Calculated properties

Al segregant at the Ti-terminated Ir(111)/TiN(111) coincidence interface, energetically preferred site, 1.02 nm² of interface per solute atom, 16:13 surface cells matched at 13.9°, mismatch strain of 0.8% and 0.8% taken up by TiN by r²SCAN (remark: an idealized interface, with no sites tried inside the TiN) => minimum Al-Ir distance from the solute 2.69 angstrom, Bader charge of the Al solute 2.27 e, local magnetic moment of the Al solute from Hirshfeld analysis 0.00 μB, volume of the Voronoi polyhedron around the Al solute 14.4 Å^3
Al segregated at the Σ9 (114)[1-10] symmetric tilt grain boundary in fcc Ir, site of lowest segregation energy, one solute atom per 1.25 nm² by r²SCAN => minimum Al-Ir distance from the solute 2.55 angstrom, Bader charge of the Al solute 2.26 e, volume of the Voronoi polyhedron around the Al solute 15.0 Å^3